A (11-20) slab of CoNiPd (#156) (slab thickness = 6.6 Å) was studied in MACE-MPA-0 (machine-learned potential), where its surface energy per unit area equals 1.80 J m-2.

Cd<sub>2</sub>MgSe<sub>3</sub>TeZn (#1) was studied in PBEsol, where its atomic volume equals 27.5 Å³ per atom.